When an O atom (bonded to 2 In and 1 Ga; 3.08 Å from the defect) at interstitial H (charge +1; as a hydroxyl; nearest metals Ga at 2.3 Å, Ga at 2.4 Å, In at 2.6 Å, Ga at 3.0 Å and Ga at 3.0 Å) in amorphous InGaZnO4 cooled from the melt at 3 K/ps is calculated with LAK on r2SCAN geometries (remark: such values missed their lab check; a learned potential made the glass), the oxygen-17 quadrupolar coupling C_Q is 5.54 MHz.